[HSE12s+SOC] LuAsSb [P4/nmm]: calculated band gap = 0.0 eV
[PBEsol] Ca3LaSe4 [Cmmm], under uniaxial strain of -2.25% in the [010] direction: density of states within about 0.2 eV of the Fermi level = 0.257 states/eV per atom, energy relative to the unstrained cell = 6.101 meV/atom, uniaxial stress, positive in tension = -3.371 GPa
[SCAN+rVV10] HfZrS2Se2 [Cm]: calculated smallest direct gap = 0.921 eV
[LDA] Hg2Cd2S3Te [P4mm]: density of states within about 0.2 eV of the Fermi level = 0.174 states/eV per atom
[optPBE-vdW] SmFe2C2 [I4/mmm]: net moment = 1.1 μB per atom
[mBEEF] MgSc2Ir [P4/mmm]: volume = 20 Å³ per atom
[PET-OMAD-S (machine-learned potential)] Ti2VPtN [P4/mmm]: energy of formation = -1.2 eV per atom
[PBEsol+D3(BJ)] lithium gallium selenide (LiGaSe2) [P-4m2]: lowest optical phonon at the zone centre (negative if imaginary) = 67.26 cm⁻¹